DD-r2SCANH with spin-orbit coupling predicts that ZrNbO₄F (Cc, #9) has a theoretical band gap of 5.40 eV. HSE06 gives Gd3Mo6SbO24 (P1) a theoretical band gap of 3.68 eV. r2SCAN, harmonic predicts that Cu16Zn8Sn7CS32 (Cm) has a lowest Γ-point optical phonon frequency (r2SCAN, negative if imaginary) of 56 1/cm, an ω_max(Γ) (r2SCAN, no LO-TO splitting) of 568 1/cm, a softest cell-doubling zone-boundary phonon in r2SCAN (imaginary frequencies given as negative) of 47 1/cm, a softest unstable phonon frequency calculated with the r2SCAN functional (negative, or 0 if there is none) of 0 1/cm, an upper limit of the r2SCAN phonon spectrum of 569 1/cm and an avg. phonon freq. (DFT, r2SCAN) of 205 1/cm. a hydrogen-like model (on r2SCAN+rVV10's band mass) predicts that a substitutional tantalum impurity at the tungsten site in tungstenite (tungsten disulfide) (P6₃/mmc, #194) (remark: a hydrogen-like estimate) has a depth of the deepest CTL from the closest band edge of 0.09 eV and an EA − EV of the dopant of 0.09 eV. r2SCAN+rVV10 gives defect zinc-blende Si₃P₄ a bulk modulus B0 of 80 GPa. r2SCAN+rVV10 gives PdAl₃₁Bi₁₆Sb₁₆ (C2, #5) a volume of 30.4 A^3/atom. r2SCAN, with faces that a learned potential relaxed and DFT didn't gives ZnIn₂SnO₆ (R3, #146) an E_form of a 5 nm particle from MLFF-relaxed slabs not re-relaxed in DFT of -1.626 eV/atom. r2SCAN+rVV10 predicts that a neutral aluminum vacancy defect in ordered Ga₀.₈₇₅Al₀.₁₂₅Sb (F-43m, #216) (under aluminum-rich conditions) has a formation enthalpy of 2.21 eV.